According to r²SCAN, SrZrPt2 (P4/mmm) has a real part of the dielectric function at 633 nm of 1.4 and a dielectric loss factor ε″ at 633 nm wavelength of 13.